Mg5Zn in P4/mmm, #123 by r2SCAN-L (remark: doubtful: it includes the strain energy of another functional's geometry) => ΔE_f -0.01 eV atom⁻¹
As2Sb2TeSe2 in Pm, #6 by mBEEF (remark: doubtful: it includes the strain energy of another functional's geometry) => ΔE_f -0.01 eV atom⁻¹
Hf4RhPd in Cmmm, #65 by DFT-r2SCAN => ΔE_f -0.58 eV atom⁻¹
FeNb2Te6 in C2/m, #12 by rVV10 => ΔE_f -0.21 eV atom⁻¹
CsLiTeCl6 in P312, #149 by DFT-PBEsol => ΔE_f -1.29 eV atom⁻¹
Ge2Sb2Se5 in Cm, #8 by PET-MAD-S 1.6 (machine-learned potential) => ΔE_f -0.18 eV atom⁻¹
Zr3NbN4 in R-3m, #166 by r2SCAN+rVV10 => ΔE_f -1.82 eV atom⁻¹
ZrPd3Hg4 in I4/mmm by DFT-PBEsol => ΔE_f -0.12 eV atom⁻¹